Simulation summary

| Formula | Symmetry | System | Functional | Remark | Result | lab value |
|---|---|---|---|---|---|---|
| Mg-doped monoclinic Hf₀.₅Zr₀.₅O₂ (P21/c) with Mg on 6.25% of cation sites and charge-compensating vacancies on 3.12% of O sites | - | clamped to the polar phase's (111) plane at +2% biaxial strain, in its own lowest orientation, one quasi-random Hf15Zr15Mg2O62 cell | DFT (r2SCAN) | not checked against measurements | energy referenced to the polar Pca21 film -2.1 meV per formula unit | - |
| amorphous InGaZnO₄ cooled from the melt at 270 K/ps | - | O atom (bonded to 2 Ga and 2 Zn; 2.66 Å from the defect) at an O vacancy with one H 3.5 Å away (charge -1; as H on metal; the missing O was bonded to 1 In and 3 Zn; the metals nearest to the vacant site are In at 1.6 Å, In at 1.8 Å, Zn at 2.0 Å, Zn at 3.6 Å and In at 3.9 Å) | LAK on r²SCAN geometries | such values missed their lab check; a learned potential made the glass; metals trap two of the electrons, and in HSE06 such forms are almost never as stable as charge +1; includes a lasting rearrangement of the glass; the sign means little, as η is near 1 | electric quadrupole coupling constant C_Q of the O-17 nucleus -2.42 MHz | - |
| Ge(111), with one H on each top Ge atom | - | etch step (*Ge)GeHCl2 → *GeH + GeCl2(g) (GeCl2 leaving), 1.25 nm² cell | HSE06-D3(BJ)//r²SCAN+rVV10 with a CCSD(T) cluster correction | r2SCAN+rVV10 missed its lab check on barriers | kinetic barrier 1.83 eV | - |
| CH3 adsorbed on Ir(211) precovered with 1.8 CH2CHCH2 per nm² | - | 1.09 nm² cell | rev-vdW-DF2 | this method missed its lab check on clean surfaces | adsorption energy E_ads (negative = bound) -2.56 eV; ΔΔE_ads vs. clean surface (positive = weaker binding) 0.15 eV | - |
| bare MgO(100) surface | - | one impact of a neutral 35 eV Ar atom, incident along the normal, aimed at a point 0.1 Å from the middle of the widest gap between the top atoms, on a line that passes 1.40 Å from O at the top and 1.45 Å from Mg at the top, slab at 0 K, depths below the host's highest atom, negative above it | r²SCAN molecular dynamics | one trajectory, not a mean | nearest-neighbor distance d_NN of the projectile at 1 fs 4.02 Å; nearest-neighbor distance d_NN of the projectile at 6 fs 3.42 Å; nearest-neighbor distance d_NN of the projectile at 11 fs 2.84 Å; nearest-neighbor distance d_NN of the projectile at 16 fs 2.31 Å; nearest-neighbor distance d_NN of the projectile at 21.4 fs 1.91 Å; nearest-neighbor distance d_NN of the projectile at 25.1 fs 1.75 Å | - |
| ferroelectric orthorhombic hafnium(IV) oxide | - | C_{O}–Y_{Hf}, charge 0, spin 1/2, on the O site with 4 Hf at a mean 2.18 Å, about C1 symmetry | DD-PBE0 on HSE06 geometries | the electron may be partly the host's own | integrated spin density summed over all C sites 0.66 electrons; integrated spin density summed over all Hf sites 0.08 electrons; integrated spin density summed over all O sites 0.23 electrons; integrated spin density summed over all Y sites 0.03 electrons | - |
| fluorite calcium difluoride | - | Na_{Ca}–Na_{Ca}, in its lowest form at each charge | DD-r²SCAN | the spin is unsure; not checked against measurements | (-/0) defect level above the top of the valence band 3.41 eV; pressure dependence of the (0/-1) level above E_V, d(E_T − E_V)/dP -5 meV/GPa; pressure coefficient of the depth of the (0/-1) charge transition level below the conduction band edge 76 meV/GPa | - |
| H-terminated Si(100)-(2×1) (one H per dimer atom) | - | C atom (in C5H5; bonded to H and 2 C; one of 4 alike) of the adsorbed product of the step Si-H* + CoCp2 → Si-C5H5* + CoH(C5H5), coverage 0.85 per nm² | PBEsol ΔSCF on r²SCAN+rVV10 geometries | the product may have lower forms | C 1s binding energy (referenced to the vacuum level of the adsorbate-free surface, calibrated to one measured line) 288.78 eV | - |
| SiH₃* on Ru(101̄5) bearing 2.4 pre-adsorbed N,N′-dimethylacetamidinate (Me-amd) ligands per nm² | - | 1.69 nm² cell, Me-amd: N,N'-dimethylacetamidinate | rev-vdW-DF2 | an adsorbed state may be short-lived | net charge of the adsorbed species by Bader analysis 0.03 e; Δφ on adsorption 0.05 eV; highest harmonic vibrational frequency of the adsorbate 2038 cm-1 | - |
| cubic yttrium sesquioxide | - | Oᵢ center, net spin 1 μB at charge +1 and 0 μB at charge 0 | DFT (r2SCAN) | the host also self-traps holes; such energies were too low in their lab check | E_abs for hole photoemission to the valence band from q = +1 (vertical) 1.36 eV | - |
| the gas-phase ligand exchange ReF6 + SiH2Cl2 → ReHF5 + SiHCl2F | - | - | ωB97M-V//ωB97X-D3(BJ) | not checked against measurements; strong spin-orbit coupling is left out | ΔH of reaction at 298 K -62.2 kJ mol⁻¹; molar Gibbs energy change on reaction at 100 °C and a pressure of 1 bar -72.3 kJ mol⁻¹; molar Gibbs energy change on reaction at 200 °C and a pressure of 1 bar -75.1 kJ mol⁻¹; molar Gibbs energy change on reaction at 300 °C and a pressure of 1 bar -77.8 kJ mol⁻¹; molar Gibbs energy change on reaction at 400 °C and a pressure of 1 bar -80.5 kJ mol⁻¹ | - |
| triclinic ordered GeSe₀.₇₅S₀.₂₅ | #2 | Ti_{Ge} center, an ordered alloy, on the 2i site with 1 S + 2 Se neighbours at a mean 2.53 Å | hybrid DFT (HSE06) | unreliable, as a larger cell changes the relaxation energy greatly; this method missed its lab check on levels | reorganisation energy λ for electron capture by a centre of charge +1 0.19 eV; mean phonon energy of the q → q − 1 electron-capture transition with q = +1 29 meV | - |
| one Ru atom on free-standing graphene with a 21.8° tilt boundary of pentagons and heptagons | - | - | RPBE on r²SCAN+rVV10 geometries | not checked against measurements | barrier to cross the sheet from its most stable binding site 4.08 eV | - |
| acetylacetone (enol) adsorbed on fluorinated α-Al2O3(1-102), with 8.2 terminal F and 8.2 bridging F per nm² | - | coverage 0.82 per nm², intact | HSE06-D3//r²SCAN+rVV10 | not checked against measurements; the surface is metastable, as it has a lower form; a bond of the surface opens | adsorption energy (negative if bound) -2.57 eV | - |
| CrO₂Cl₂ + BCl₃ → CrO(BCl₂O)Cl₃ addition transition state in the gas phase | - | singlet path, step 1 of 2 | ωB97X-D3(BJ) | - | B-Cl bond length (bond that breaks during the reaction) 2.00 Å; Mayer bond order (MBO) of the B–Cl bond cleaved during the reaction 0.68; Cr–Cl distance (bond formed in the reaction) 2.41 Å; Cr-Cl MBO (bond formed on reaction) 0.74; B–O distance (bond formed in the reaction) 1.48 Å; B-O MBO (bond formed on reaction) 0.83 | - |
| Hf–O bond cleavage in Hf(OH)₃-OHf(OH)₃ (a cluster model of HfO₂) by OH⁻ in aqueous solution | - | 4 further explicit waters, etchant at 1 mol/L, hydrolysis | LC-ωPBE-D3(BJ)/SMD//B3LYP-D4 | this method missed its lab check; the change with temperature is unreliable; the metal has fewer neighbors than in many solids, so may react far more easily than its film; the metal may hold too few waters; ωB97M-V's barriers on metals are below measured ones; forms with a further bridge, which can be much lower, were left out | base-10 logarithm of the per-bond Eyring rate in s⁻¹ at 80 °C and an etchant concentration of 1 mol L⁻¹ 4.1 | - |
| unpassivated (010) face of β-Ga₂O₃ | - | ordered monolayer of C6H6O (R-OH → RO* + H*, R = phenyl, H* on a surface anion) | r²SCAN+rVV10 on rev-vdW-DF2 geometries | this kind of calculation missed its lab check; at one density or more, includes a rearrangement of the surface | energetically most favorable coverage on a per-molecule basis (out of 1.46, 2.91 and 4.37) 1.46 molecules/nm² | - |
| V_O near the SiO₂/4H-SiC interface, polar (0001) and (000-1) faces | - | 2.6 Å into the amorphous SiO2 from interface 2, the C face, (000-1), of 4H-SiC against SiO2, total charge 0, reaction: Si-Si + H2O → Si-OH + H-Si | RPBE | one path at one site in one model; the top is that of the reactants' approach, before the bond breaks; the bond breaks after this top; not checked against measurements | activation energy of the reverse reaction 2.48 eV | - |
| unpassivated (110) face of rutile-structured GeO₂ | - | ordered monolayer of the alcohol C18H38O (R-OH → RO* + H*, R = octadecyl, H* on a surface anion), 3.74 molecules per nm², 2 per cell | rev-vdW-DF2 | this kind of calculation missed its lab check; sensitive to the slab's thickness; such tilts were far too large; protons moved, so the layer isn't quite the equation's product | average tilt of the tails away from the perpendicular to the surface 48 deg | - |
| the aqueous cleavage of the Si-P bond of Si(OH)3-PH2 (a cluster model of phosphorus-doped silicon) by HF2⁻ | - | 3 further explicit waters, etchant at 1 mol/L, an alternative to the lowest path found, associative path | LC-ωPBE-D3(BJ)/SMD//B3LYP-D4 | this method missed its lab check | Gibbs energy of activation at 25 °C taken as the largest increase from the reactants or any preceding minimum 53.3 kJ mol⁻¹ | - |
| Ni | Fm-3m | (553) surface, unreconstructed, vicinal to (111) | LDA on rescaled PBEsol geometries | not checked against measurements | surface energy 2.76 J/m2 | Ni (fcc, Fm-3m): mean surface energy 2.27 J/m² (best value, extrapolated to 0 K) |
| In-Ga-Zn oxide (amorphous, 2:3:1 metal atomic ratio) | - | O atom (bonded to 2 In and 1 Ga; 3.19 Å from the defect) at an O vacancy with one H 3.4 Å away (charge -1; as H on metal; the missing O was bonded to 2 In, 1 Ga and 1 Zn; the metals nearest to the vacant site are In at 1.5 Å, In at 1.8 Å, In at 2.6 Å, In at 2.8 Å and Ga at 3.4 Å) | DFT (r2SCAN) | not checked against measurements; a learned potential made the glass; metals trap two of the electrons, and in HSE06 such forms are almost never as stable as charge +1; without the cell's charged background, about 0.2 eV higher per unit of positive charge; with the core hole its sign may differ | initial-state O 1s core-level binding energy shift relative to the O average in the defect-free film 0.25 eV; initial-state ΔBE(O 1s) vs. the same atom without the defect 0.18 eV | - |
| atomic F adlayer on Al/Ru-terminated RuAl(110) | - | 1.01 nm² cell | rev-vdW-DF2 | not checked against measurements | average formation energy per adsorbed species at 1.0 per square nanometre, relative to F₂ in the gas phase -3.59 eV; average formation energy per adsorbed species at 3.9 per square nanometre, relative to F₂ in the gas phase -3.62 eV; average formation energy per adsorbed species at 5.9 per square nanometre, relative to F₂ in the gas phase -3.64 eV; average formation energy per adsorbed species at 7.9 per square nanometre, relative to F₂ in the gas phase -3.60 eV; average formation energy per adsorbed species at 9.9 per square nanometre, relative to F₂ in the gas phase -3.58 eV | - |
| Co(CO)₃(NO)* → Co(CO)₃* + NO* on H-precovered, Si-terminated CoSi₂(111) (8.1 H/nm²) | - | 1.12 nm² cell | r²SCAN+rVV10//rev-vdW-DF2 | the same calculation in rev-vdW-DF2 missed its lab check on clean surfaces' barriers; counts from the reactant's rearranged layer; the top may be too high, as its layer is in a higher form than the reactant's; any barrier to entering the layer is left out; DFT didn't follow the whole path | E_TS − E(gas-phase reactant) -0.31 eV | - |